| compound | space group | case | theory | remark | charge-state +1 formation energy (E_F at the VB maximum) [eV] | formation energy with the Fermi level at midgap [eV] |
|---|---|---|---|---|---|---|
| ZnInGaO4 | R3m | Ce on Ga's site, in the growth that favours it most, with chemical potentials relative to the elements of -5.03 eV for Ce and -0.8 eV for Ga | r²SCAN with HSE06 band edges | not checked against measurements | -0.79 | 0.72 |